Computed values

We ran HISS on an O vacancy near the interface of amorphous SiO2 on amorphous InGaZnO4 (1.3 Å into the amorphous InGaZnO4 from interface 1, at a site bonded to 1 Ga + 2 In) (remark: one site in one model; shallow levels aren't counted; a lower structure may be missing) and found that its q(E_F = E_VBM), a-InGaZnO4 is 2 e and its stable charge q with the Fermi energy at the amorphous InGaZnO4 conduction-band edge is 0.00 e.